Calculated properties

diamond cubic Si (Fd-3m), interstitial Ir, charge 0, spin 1/2, about Cs symmetry, nucleus: Si with 1 Ir at 2.33 Å and 4 Si at 2.33 to 2.60 Å, with the most spin by HSE06 hybrid DFT (remark: the isotropic part lacks core polarization) => isotropic ²⁹Si hyperfine coupling a -24.3 MHz, axial ²⁹Si hyperfine coupling b (A∥ = a + 2b) -24.3 MHz
β-trisilicon tetranitride, O_N-Mg_Si associate, charge 0, spin 1/2, on the N site with 3 Si at a mean 1.74 Å, about C1 symmetry, nucleus: Si with 4 N at 1.72 to 1.74 Å, 1.74 Å from the atom with the most spin, the lower in isotropic coupling's size of 2 such by HSE06 hybrid DFT (remark: the isotropic part lacks core polarization) => isotropic ²⁹Si hyperfine coupling a 27.4 MHz, axial ²⁹Si hyperfine coupling b (A∥ = a + 2b) 0.38 MHz
4H-SiC (P63mc), F on C's site next to interstitial O, 4H polytype, charge 0, spin 1/2, on the quasi-cubic site of C, about Cs symmetry, nucleus: Si with 4 C at 1.89 to 1.91 Å, 3.15 Å from the atom with the most spin by DD-PBE0 on HSE06 geometries (remark: probably depends on the cell's size; the isotropic part lacks core polarization) => isotropic ²⁹Si hyperfine coupling a -105 MHz, axial ²⁹Si hyperfine coupling b (A∥ = a + 2b) -0.71 MHz
alpha-quartz silicon dioxide (P3221), N_O-N_O associate, charge -1, spin 1/2, about C1 symmetry, nucleus: Si with 2 N at 1.64 to 1.67 Å and 2 O at 1.65 Å, 1.67 Å from the atom with the most spin by DD-PBE0 on HSE06 geometries (remark: HSE06, which gave the structure, may spread the hole too far; the isotropic part lacks core polarization) => isotropic ²⁹Si hyperfine coupling a 54.0 MHz, axial ²⁹Si hyperfine coupling b (A∥ = a + 2b) 1.67 MHz